## CuAgCdSnSe2Te2 [P1, #1]
DFT-PBEsol results
volume: 28 Å³ per atom

## CsMnCoCl6 [P312]
MACE-MPA-0 (machine-learned potential) results
volume: 31 Å³ per atom